Calculated properties

CCSD(T)//ωB97X-D3(BJ) run on gaseous Ir(dmae), name: (2-dimethylaminoethoxo)iridium (remark: not checked against measurements; a ground state's spin is unsure) finished: AEA = 0.56 eV, vertical detachment energy of the anion = 1.10 eV